Simulation summary

formula  space group  system  theory  remark  result
Zn-Cu-Al compound ZnCuAl  Ama2  -  PBEsol  -  mean atomic volume 13.3 Å^3/atom
ZnHfN2  R-3m  -  MS0  -  formation enthalpy -0.94 eV/atom
Cd<sub>5</sub>SSe<sub>2</sub>Te<sub>2</sub>  I4mm  -  vdW-DF-C09  -  formation enthalpy -0.41 eV/atom
Ta5MoCN5  P3m1  -  LDA  -  DOS within ~0.4 eV of E<sub>F</sub> 0.247 states/eV per atom
VPtS3Se  P3m1  -  rVV10+SOC  -  calculated band gap 0.00 eV
MgRuGa  Pmmm  +1.6% biaxial strain in the (100) plane  r2SCAN  -  DOS within ~0.2 eV of E<sub>F</sub> 0.640 states/eV per atom; avg. Fermi velocity v<sub>F</sub> 4.350 10⁵ m/s; total energy per atom referenced to zero strain 4.336 meV per atom; avg. in-plane stress (+ = tension) 1.950 GPa
CaYAsS  R3m  on the lattice of CaYPS  LDA+SOC  doubtful: the gap is so narrow that the bands may be crossed or inverted  calculated band gap 0.05 eV
V-Ir compound V<sub>3</sub>Ir<sub>5</sub>  Amm2  -  PBEsol  -  DOS within ~0.2 eV of E<sub>F</sub> 0.780 states/eV per atom
praseodymium silver oxide (PrAgO)  P4/nmm  -  r2SCAN  -  mean atomic volume 20.2 Å^3/atom
Cu-Zn-Al compound Cu<sub>5</sub>ZnAl<sub>2</sub>  Cmmm  -  HSE06  -  calculated band gap 0.00 eV
indium gallium nitride (InGa<sub>2</sub>N<sub>3</sub>)  Imm2  -1% biaxial strain in the (100) plane  GFN1-xTB (tight binding)  -  mean atomic volume 13.9 Å^3/atom
SiGe<sub>5</sub>O<sub>12</sub>  P1  -  r2SCAN  -  mean atomic volume 13.2 Å^3/atom